DFT results

Compound; Space group; Case; Method; Shortest C–Zn separation, defect charge -2 [Å]; Distance of the C atom from the lattice site, charge -2 [Å]
MgZn₃Se₄; P4̄3m, No. 215; C_Se, an ordered alloy; DD-RSH-CAM; 1.95; 0.08